Simulation summary

Task: estimate the r2SCAN result for AlN (wurtzite), Zn content 8.33% and Zr content 8.33% of cation sites ((0001) film at -1% biaxial strain, one quasi-random Al40Zn4Zr4N48 cell) (remark: not checked against measurements).
Answer: longitudinal acoustic velocity along c (open circuit) 9.84 km/s

Task: estimate the HSE06 result for extra H atom at an interstitial site near the amorphous HfO₂/amorphous InGa₃Zn₂O₈ interface (6.0 Å into the amorphous HfO2 from interface 2, bonded to 1 O at charge +1, bonded to 2 Hf at charge -1) (remark: one site in one model; one charge is only metastable; not converged with the cell's size; this method missed its lab check).
Answer: thermodynamic transition level ε(+1/-1) relative to the valence band maximum of amorphous HfO₂ 3.56 eV and separation between the amorphous HfO₂ conduction-band edge and the +1/-1 trap level, EC − Et 1.99 eV

Task: estimate the RPBE//rev-vdW-DF2 result for the reaction cyclo[CH2CH2CH2CHCHCH]* → chd* + H* on Al-terminated γ-TiAl(110) (chd: 1,3-cyclohexadiene) (remark: not checked against measurements).
Answer: reaction energy E_rxn, non-interacting separate adsorbates 0.32 eV

Task: estimate the PBEsol ΔSCF on r2SCAN+rVV10 geometries result for a Cl atom (in Cl3Ti; bonded to Ti, and to Hf of the surface) of reacted TiCl4 (split into Cl3Ti (on Hf and O) and Cl (on Hf)) on clean monoclinic HfO₂(001) slab (coverage 0.95 per nm²) (remark: not checked against measurements; the surface is metastable, as it has a lower form; other products may be lower).
Answer: Cl 2p3/2 core-electron binding energy shift (ΔCEBE) relative to Cl bound to Ti in an isolated TiCl₄ molecule -1.45 eV

Q: What does r2SCAN give for S replacing Si at a (011) twin boundary in NiSi (MnP-type) (3.01 solute atoms per nm²)?
A: The minimum S-Ni distance is 2.21 angstrom, the minimum S-Si distance is 2.63 angstrom, the Bader charge on the sulfur solute is -0.67 e and the grain boundary expansion relative to the clean boundary, measured along the boundary normal is 0.09 angstrom.

Q: What does LAK on r2SCAN geometries give for an O atom (bonded to 4 In at 2.10 to 2.61 Å) in In₂O₃ with an amorphous structure (defect-free, quenched sample 4) (remark: such values missed their lab check; a learned potential made the glass)?
A: The ¹⁷O QCC (C_Q) is -3.28 MHz.

Q: What does rev-vdW-DF2 give for O in place of one Mo atom 2.4 Å below the Si-terminated Mo3Si(110) surface (O relaxes off the site)?
A: The O z-coordinate relative to the top atoms of the clean slab (positive towards vacuum) is -1.74 angstrom, the off-center displacement of O is 0.99 angstrom, the minimum O–Si interatomic distance is 1.84 angstrom, the minimum O–Mo interatomic distance is 2.03 angstrom, the partial charge on O from Bader analysis is -1.28 e and the maximum host-atom displacement Δr_max is 0.47 angstrom.

Q: What does ωB97M-V//ωB97X-D3(BJ) give for the gas-phase ion-pair dissociation e⁻ + SnCl₂Br → SnClBr⁺ + Cl⁻ + e⁻ (remark: not checked against measurements)?
A: The thermodynamic energy threshold E_thr at 0 K is 8.01 eV.

Q: What does r2SCAN ΔSCF on r2SCAN+rVV10 geometries give for a surface In atom (bonded to 4 O; 0.7 Å below the adsorbate-free surface's top heavy atom) beside reacted GaEt3 (split into C4H10Ga (on O) and C2H5 (on Ga)) on clean amorphous InGaZnO₄ (coverage 0.86 per nm²) (remark: its lab check passed, but had no case like this; one small patch, and a learned potential made the glass; its calibration, in a metal, may not carry over; other products may be lower)?
A: The In 3d5/2 XPS binding energy referred to the vacuum level of the surface before adsorption and calibrated to a single measured peak is 450.66 eV.

Q: What does transition-state theory on rev-vdW-DF2//r2SCAN+rVV10 give for trichloro(cyclopentadienyl)hafnium adsorbed on a full inhibitor layer of bis(dimethylamino)dimethylsilane (bound by SiMe2(NMe2)2 → SiC6H17N2* + ½ H2; 1.9 per nm²), less one molecule per cell, on bare Ru(0001) (1.57 nm² cell, gas at 10 Pa) (remark: not checked against measurements; with estimated vibrations)?
A: The common logarithm of the fraction of sites occupied by the intact molecule at equilibrium at 250 °C, disregarding reactions is 0.0.

Task: estimate the r2SCAN+rVV10 result for a short-circuited W(110)/Hf₀.₅Zr₀.₅O₂(001)/W(110) capacitor with a polar Pca2_1 film (8 cation planes thick, ordered alloy, bcc W strained to fit the film, abrupt single-domain model, polarization counted from cubic fluorite, with W in place of all the outermost cations and 1 O added for each outermost cation at its top interface, polarized away from the top interface) (remark: not checked against measurements; the film became distorted at an interface).
Answer: out-of-plane polarisation at the film centre normalised to the bulk value 93 %

Q: What does CCSD(T)//ωB97X-D3(BJ) give for Ga(CH₃)₃ + Si₂H₆ → Ga(SiH₃)(CH₃)₂ + SiH₃CH₃ (silylation, gas phase) (remark: not checked against measurements)?
A: The heat of reaction ΔH at 298 K is -18.8 kJ mol⁻¹.

Q: What does PBEsol (partly with r2SCAN force constants) + T-matrix and Boltzmann transport give for tin-site yttrium in rutile O₂Sn [P4₂/mnm] (charge -1, no free-carrier scattering, 1e20 defects/cm³, averaged over directions) (remark: the same calculation in r2SCAN missed its lab check on dopants that give free carriers; the defect's scattering is probably a little low)?
A: The lattice thermal conductivity κL at room temperature including only the force-constant perturbation of the defect is 32.2 W/m·K.

Task: estimate the r2SCAN+rVV10//rev-vdW-DF2 result for the reaction Ir(MeCp)(cod)* → Ir(cod)* + (MeCp)* on Ir(111) precovered with 0.6 (MeCp) per nm² (1.61 nm² cell, cod: 1,5-cyclooctadiene) (remark: the same calculation in rev-vdW-DF2 missed its lab check on clean surfaces' barriers; the saddle is mainly another motion than the bond's breaking).
Answer: Ea from the adsorbed reactant 1.05 eV

Q: What does PBE0-D3(BJ) give for gaseous Pd(iPrCp)2 (remark: a ground state's spin is unsure)?
A: The smallest Pd-C interatomic distance, central atom to ligand is 2.348 angstrom, the r_max(Pd–C), central atom to ligand is 2.377 angstrom, the IAO atomic charge at the Pd centre is 0.82 e and the Bader charge of the central Pd atom is 0.50 e.

Q: What does r2SCAN+rVV10 give for the reaction Si (second layer) + Ge (top layer) → Si (top layer) + Ge (second layer) (direct exchange between the top two layers; the two bonded atoms swap places directly, with no adatom or vacancy to help) on otherwise bare Si(001)-2×1 surface with a full top layer of Ge atoms (2.36 nm² cell)?
A: The zero-point energy correction to the activation energy is -0.04 eV and the ΔZPE of reaction is 0.00 eV.

Task: estimate the r2SCAN + Boltzmann transport with a constant relaxation time result for CuZr₂ [C2/m] (r2SCAN structure, axes b < c < a) (remark: this method missed its lab check on Hall coefficients for a constant mean free path; the mean Hall coefficient's sign depends on the scattering that is assumed).
Answer: ordinary RH at 295 K (low-field limit, directional average, negative if electron-like) -1.33 ×10⁻¹⁰ m³/C

Q: What does r2SCAN give for F-43m 3C-SiC with 1.56% Ga occupancy of the C site (7.6×10²⁰ cm⁻³) (periodic array of neutral dopants, at the undoped r2SCAN lattice, no spin-orbit coupling) (remark: not checked against measurements)?
A: The computed mean energy of the lowest majority-spin impurity band in the gap (above the valence band edge) is 0.69 eV, the computed bottom of the lowest majority-spin impurity band in the gap (above the valence band edge) is 0.51 eV, the computed top of the lowest majority-spin impurity band in the gap (above the valence band edge) is 1.14 eV, the occupancy of the lowest majority-spin impurity band in the band gap is 100 %, the share on Ga of the lowest majority-spin impurity band in the gap is 30 % and the share on Ga's neighbors of the lowest majority-spin impurity band in the gap is 25 %.

Task: estimate the r2SCAN-D4//ωB97X-D3(BJ) result for the gas-phase dissociation HfMeF2 → HfF2 + CH3 (remark: not checked against measurements; the spin-orbit correction may lower a closed shell slightly too much).
Answer: D_0 3.10 eV

Task: estimate the ωB97M-V/SMD//B3LYP-D4 result for the aqueous oxidation of the Ge-Si bond of Ge(OH)2F-SiH3 (a cluster model of SiGe) by H2O2 (3 further explicit waters, etchant at 1 mol/L, multistep oxidation) (remark: this method missed its lab check).
Answer: electronic energy of the fourth transition state relative to the separated reactants (Ge-O forms, O-O breaks and 3 H transfers) 1.0 kJ/mol and ΔE_elec of the product complex vs. separated reactants -479.5 kJ mol⁻¹

Task: estimate the rev-vdW-DF2 result for Y adatom on free-standing monolayer 2H-MoTe₂ (remark: not checked against measurements).
Answer: binding energy of the free neutral atom to the sheet (positive if bound) 1.90 eV

Task: estimate the HSE06 result for extra H atom at an interstitial site near the amorphous HfO₂/amorphous SiO₂ interface (5.5 Å into the amorphous HfO2 from interface 2, bonded to 1 O at charge +2, bonded to 3 Hf at charge -1) (remark: one site in one model; the H stays a proton, with its electrons on the stack's own atoms; this method missed its lab check).
Answer: isotropic HFCC (177Hf) of the atom with the largest spin population, charge state 0 -51.1 MHz

Task: estimate the r2SCAN+rVV10//rev-vdW-DF2 result for the reaction Co(cyclo[CCHCHCHCH])(CO)2* → Co(CO)2* + cyclo[CCHCHCHCH]* on Co(0001) (remark: the same calculation in rev-vdW-DF2 missed its lab check; its magnetic state may differ from rev-vdW-DF2's).
Answer: Ea from the adsorbed reactant 0.89 eV

Task: estimate the harmonic transition-state theory on rev-vdW-DF2 result for opening of the adsorbed cyclo[CCHCHCHCH] ring into CHCHCHCCH* on Si-terminated NiSi₂(111) (remark: this method missed its lab check on barriers).
Answer: log10 k_fwd (s⁻¹) at 200 °C -7.0, log10 k_fwd (s⁻¹) at 300 °C -3.4, log10 k_fwd (s⁻¹) at 400 °C -0.9 and 300 °C reverse rate constant, log10(k/s⁻¹) 2.8

Q: What does HSE06 + Boltzmann transport with a constant mean free path give for AuGaLi₂ [F4̄3m] (r2SCAN structure) (remark: not checked against measurements)?
A: The transverse orbital magnetoresistance ratio averaged over three axes for field times mean free path of 100 T nm is 0.38 %, the transverse orbital magnetoresistance ratio averaged over three axes for field times mean free path of 1000 T nm is 15 %, the orbital magnetoresistance with field parallel to current (average of three axes, B times mean free path = 100 T nm) is 0.29 % and the orbital magnetoresistance with field parallel to current (average of three axes, B times mean free path = 1000 T nm) is 9.0 %.

Task: estimate the LDA result for Sc-doped wurtzite GaN with Sc on 8.33% of cation sites ((0001) film at +2% biaxial strain, one quasi-random Ga44Sc4N48 cell, single domain) (remark: not checked against measurements).
Answer: stiffness coefficient C11 311 GPa, stiffness coefficient C12 114 GPa, stiffness coefficient C13 102 GPa, stiffness coefficient C33 314 GPa and stiffness coefficient C44 93 GPa

Q: What does ωB97M-V//ωB97X-D3(BJ) give for gaseous Ru(acac)3 (name: tris(acetylacetonato)ruthenium)?
A: The Ru(4d) character of the hole left by vertical ionisation is 77 %, the O(2p) character of the hole left by vertical ionisation is 15 %, the C(2p) character of the hole left by vertical ionisation is 6 % and the r.m.s. radius of the orbital that loses an electron on vertical ionisation is 1.5 angstrom.

Task: estimate the r2SCAN + spin-orbit coupling result for InNa₂ [C222₁] (r2SCAN structure, axes a < c < b) (remark: its Fermi surface is small, so slight doping could change this greatly).
Answer: average carrier speed at the Fermi level 3.75 ×10⁵ m/s

Q: What does RPBE give for H solute occupying an interstice in the Σ9 (114)/[11̄0] symmetric tilt GB of bcc Mo (one H atom per 0.21 nm² of boundary, pulled along its normal at 0 K with the lateral lattice held, 36-site bicrystal 4.5 Å across at its narrowest with boundaries 14 Å apart, strain counted from the clean bicrystal's length, tension positive) (remark: not fully relaxed)?
A: The normal stress σ at a strain of 15% is 15.0 GPa.

Task: estimate the B2GP-PLYP-D3(BJ)//ωB97X-D3(BJ) result for gaseous N2H (name: diazenyl radical) (remark: not checked against measurements).
Answer: vertical detachment energy of the anion (weakly bound fragments) 0.56 eV

Task: estimate the a collision-limit estimate on CCSD(T)//PBE0-D3(BJ) result for the gas-phase reaction YCl2(SMe) → YCl2 + SMe (remark: not checked against measurements).
Answer: upper limit of log10 k∞ (k∞ in s⁻¹) at 200 °C -22.0, upper limit of log10 k∞ (k∞ in s⁻¹) at 300 °C -15.0 and upper limit of log10 k∞ (k∞ in s⁻¹) at 400 °C -10.0

Q: What does HSE06 give for substitutional W on an Ga site with added F near the amorphous Al₂O₃/amorphous InGaZnO₄ interface (2.4 Å into the amorphous InGaZnO4 from interface 1) (remark: one site in one model; includes a wider rearrangement of the stack; not checked against measurements)?
A: The F binding energy at fixed charge state q = +2 (free-atom reference, positive = bound) is 5.43 eV, the dissociation energy for release of a free F atom, EF = E_VBM of a-InGaZnO₄ is 2.57 eV, the binding energy Eb referenced to an isolated F atom, positive for a bound state, for the Fermi level at the middle of the amorphous InGaZnO₄ band gap is 3.88 eV and the binding energy Eb referenced to an isolated F atom, positive for a bound state, for the Fermi level at the conduction band minimum of amorphous InGaZnO₄ is 5.19 eV.